According to r2SCAN+rVV10, Be$_2$TlKCl$_6$ (space group C2/c, No. 15) has a V$_{zz}$ at the Be nucleus of 0.97 ×10²¹ V/m², a (V$_{xx}$ − V$_{yy}$)/V$_{zz}$ at the Be site of 0.07, a modulus of the beryllium nuclear quadrupole coupling e²Qq/h of 1.25 MHz and a highest Be NQR frequency of 0.624 MHz. At the r2SCAN+U shifted to the HSE06 gap level, Na2Co(SeO4)2 (space group P-1) shows a static refractive index n(0) of 1.69, an electronic part of the relative permittivity (ε$_{el}$) of 2.85, a refractive index at 589 nm of 1.71, a long-wavelength Δn of 0.104, a Δn(589 nm) of 0.110 and an Abbe value of 44. According to DFT-r2SCAN, Ni$_5$Fe$_2$V (space group Fmm2, No. 42) has a ρλ product along the least favorable axis of 16.6 ×10⁻¹⁶ Ω m² and a spin polarisation of the current of 18 %. According to r2SCAN+rVV10, C$_6$H$_8$Cl$_8$N$_4$Pt (space group Pnnm, No. 58) has an E_above_hull of 136 meV per atom, a cohesive energy of 4.10 eV atom⁻¹, a mass density of 2.59 g cm⁻³ and an energy of formation including the spin-orbit interaction of -0.374 eV atom⁻¹. According to r2SCAN+U+rVV10, CoClF2 (space group P-1) has a closest Cl–Cl contact distance of 1.99 Å and a nearest-neighbour Co–F distance of 2.03 Å. According to DFT-r2SCAN, Pd$_2$Ni$_6$LaCaB$_2$ (space group P6/mmm, No. 191) has a nearest-neighbour Ni–B distance of 2.00 Å, a nearest-neighbour Ni–Pd distance of 2.65 Å, a nearest-neighbour Ca–Ni distance of 2.89 Å and a nearest-neighbour La–Pd distance of 2.96 Å. According to DFT-r2SCAN, PtCsTeO$_6$ (space group P312, No. 149) has a ratio of bulk to shear moduli (K/G) of 2.52, a longitudinal wave speed c$_L$ of 3.88 km/s, a shear sound velocity of 1.97 km/s, a Debye sound velocity v$_D$ of 2.21 km/s, a Debye temperature θ$_D$ of 251 K and a κ$_{ph}$,min of 0.63 W/(m·K). According to r2SCAN+U, Mn$_2$SO$_6$H$_2$ (space group C2/c, No. 15) has an electron effective mass along [10$\bar{1}$] of 0.51 m_0 and an effective electron mass m*$_e$ (⊥ to that direction) of 0.49 m_0. At the DFT-r2SCAN level, Zn$_2$PdCaGe (space group Imm2, No. 44) shows a R(450 nm) of 50 %, a R(550 nm) of 56 %, a R(633 nm) of 62 % and a R(650 nm) of 63 %. At the DFT-r2SCAN level, Ga$_4$Zn$_3$PdBa$_2$ (space group P$\bar{4}$m2, No. 115) shows a modulus of the palladium nuclear quadrupole coupling e²Qq/h of 162 MHz and a highest Pd NQR frequency of 48.7 MHz. At the r2SCAN+U level, Li3Fe2TiO6 (space group P-1) shows a calculated bandgap energy of 1.24 eV. At the DFT-r2SCAN level, Pd$_2$MnO$_6$ (space group Pnnm, No. 58) shows a per-atom electron population of the occupied Mn(3d) states of 4.8, a centroid of the occupied Mn 3d PDOS (E$_{VBM}$ = 0) of -3.68 eV, a per-atom electron population of the occupied Pd(4d) states of 7.8, a centroid of the occupied Pd 4d PDOS (E$_{VBM}$ = 0) of -4.24 eV, a per-atom electron population of the occupied O(2p) states of 4.8 and a centroid of the occupied O 2p PDOS (E$_{VBM}$ = 0) of -3.66 eV. According to DFT-r2SCAN, AuCuLaCa (space group F$\bar{4}$3m, No. 216) has a mean Ca Bader volume of 14.3 Å³, a mean La Bader volume of 23.4 Å³, a mean Cu Bader volume of 25.8 Å³ and a mean Au Bader volume of 33.3 Å³. At the DFT-r2SCAN level, Sc5HfPd4 (space group P4/mmm) shows a real dielectric function ε$_1$(633 nm) of -7.4 and an optical dielectric constant (imaginary part, 633 nm) of 8.3. According to DFT-r2SCAN, CdLiPO$_4$ (space group Pna2$_1$, No. 33) has an average electron effective mass of 0.47 m_0. At the r2SCAN+rVV10 level, Mg$_2$Rb$_2$S$_3$ (space group C2/m, No. 12) shows a cell volume per atom of 27.2 A^3/atom.